Computed values

cation–anion codoped Pca2₁ HfO₂ (Ta on 3.12% of cation sites, N on 1.56% of anion sites) (stress-free, one quasi-random Hf31TaO63N cell, uniform polarization reversal through the tetragonal structure) was studied in DFT (LDA) (remark: not checked against measurements), where its switching barrier equals 80.3 meV per formula unit, its energy of the reversed state relative to the start, with the dopants left in place equals -0.6 meV per formula unit and its spontaneous polarization (half the charge switched along c) equals 56.8 μC/cm². Within DFT (PBEsol), the polar Pca2₁ phase of Hf₀.₅Zr₀.₅O₂ with 6.25 cat.% La and compensating vacancies on 1.56% of O sites ((001) film at +2% biaxial strain, one quasi-random Hf15Zr15La2O63 cell, uniform polarization reversal with oxygen crossing the cation planes, through Pbcm) (remark: not checked against measurements) is found to have a switching barrier of 146.4 meV per formula unit, an energy of the reversed state relative to the start, with the dopants left in place of 6.6 meV per formula unit and a spontaneous polarization (half the charge switched along c) of 68.7 μC/cm². polar orthorhombic (Pca21) Hf0.5Zr0.5O2 with Mg on 3.12% of the cation sites and compensating vacancies on 1.56% of the O sites ((111) film at -2% biaxial strain, one quasi-random Zr16Hf15MgO63 cell, uniform polarization reversal with the polar and spacer layers swapping roles) was studied in r2SCAN+rVV10 (remark: not checked against measurements), where its switching barrier equals 48.3 meV per formula unit, its energy of the reversed state relative to the start, with the dopants left in place equals 25.3 meV per formula unit, its spontaneous polarization (half the charge switched along c) equals 53.7 μC/cm² and its spontaneous polarization (normal to the film) equals 32.0 μC/cm². Within DFT (r2SCAN), wurtzite ZnO co-doped with Li (4.17% of cation sites) and In (4.17% of cation sites) (stress-free, one quasi-random Zn44Li2In2O48 cell, lowest unconstrained path found for polarization reversal in 48 formula units) (remark: not checked against measurements) is found to have a switching barrier of 56.4 meV per formula unit. Within DFT (LDA), the polar Pca2₁ phase of ZrO₂ with 6.25 cat.% Sc and compensating vacancies on 1.56% of O sites ((111) film at -3% biaxial strain, one quasi-random Zr30Sc2O63 cell, lowest unconstrained path found for polarization reversal in 32 formula units) (remark: not checked against measurements; the path passes a structure below both polar states) is found to have a switching barrier of 3.3 meV per formula unit. Si-doped polar orthorhombic HfO₂ (Pca2₁) with Si on 6.25% of cation sites ((001) film at -3% biaxial strain, one quasi-random Hf30Si2O64 cell, uniform polarization reversal with oxygen crossing the cation planes, through Pbcm) was studied in HSE06 on r2SCAN+rVV10 geometries (remark: not checked against measurements), where its switching barrier equals 163.1 meV per formula unit. wurtzite AlN co-doped with Mg (16.7% of cation sites) and Zr (16.7% of cation sites) (stress-free, one quasi-random Al32Mg8Zr8N48 cell, lowest unconstrained path found for polarization reversal in 48 formula units) was studied in HSE06 on r2SCAN+rVV10 geometries (remark: not checked against measurements), where its switching barrier equals 57.1 meV per formula unit. Within DFT (PBEsol), Gd,Ce-codoped polar orthorhombic (Pca2_1) Hf₀.₅Zr₀.₅O₂ with Gd on 6.25% and Ce on 3.12% of the cation sites and compensating vacancies on 1.56% of the O sites (stress-free, one quasi-random Zr15Hf14Gd2CeO63 cell, uniform polarization reversal through the tetragonal structure) (remark: not checked against measurements) is found to have a switching barrier of 43.3 meV per formula unit, an energy of the reversed state relative to the start, with the dopants left in place of 27.0 meV per formula unit and a spontaneous polarization (half the charge switched along c) of 46.7 μC/cm². Ti-doped polar orthorhombic ZrO₂ (Pca2₁) with Ti on 6.25% of cation sites ((111) film at -2% biaxial strain, one quasi-random Zr30Ti2O64 cell, lowest unconstrained path found for polarization reversal in 32 formula units) was studied in DFT (LDA) (remark: not checked against measurements), where its switching barrier equals 22.4 meV per formula unit. Within DFT (r2SCAN), polar orthorhombic (Pca21) ZrO2 with Ba on 9.38% of the cation sites and compensating vacancies on 4.69% of the O sites (stress-free, one quasi-random Zr29Ba3O61 cell, lowest unconstrained path found for polarization reversal in 32 formula units) (remark: not checked against measurements; the polar phase is strongly distorted; the saddle is unconfirmed) is found to have a switching barrier of 22.6 meV per formula unit. polar orthorhombic (Pca21) ZrO2 with Ge on 6.25% of the cation sites (stress-free, one quasi-random Zr30Ge2O64 cell, uniform polarization reversal through the tetragonal structure) was studied in DFT (PBEsol) (remark: not checked against measurements), where its switching barrier equals 20.8 meV per formula unit, its energy of the reversed state relative to the start, with the dopants left in place equals 9.2 meV per formula unit and its spontaneous polarization (half the charge switched along c) equals 45.3 μC/cm². Within r2SCAN+rVV10, Y-substituted wurtzite Al₀.₆₇Sc₀.₃₃N (4.17% cation-site substitution) (stress-free, one quasi-random Al30Sc16Y2N48 cell, lowest unconstrained path found for polarization reversal in 48 formula units) (remark: not checked against measurements) is found to have a switching barrier of 61.8 meV per formula unit.